At the r2SCAN level, trigonal Ti3Sn2B4 (P-3m1) shows a net magnetization of 0.00 μB per atom.
According to r2SCAN, monoclinic La6RhBi3Se2 (C2/m) (remark: the magnetic order is undecided) has a net magnetization of 0.15 μB per atom.
According to r2SCANh, monoclinic NaCa5Cu6P5Te (Cm) has a net magnetization of 0.00 μB per atom.
According to r2SCAN, Hf2HgB3 (P-3m1) has a net magnetization of 0.00 μB per atom.
At the HSE06 level, tetragonal TbBi2O4Cl (P4/mmm) (remark: 4f moments left out) shows a net magnetization of 0.00 μB per atom.
According to r2SCAN, Ta6Ni16Ge7 (Fm-3m) has a net magnetization of 0.00 μB per atom.
According to r2SCAN, LaScGe (Pnma) has a net magnetization of 0.61 μB per atom.
According to r2SCAN, Ba4CuZn3Si19 (R3c) has a net magnetization of 0.00 μB per atom.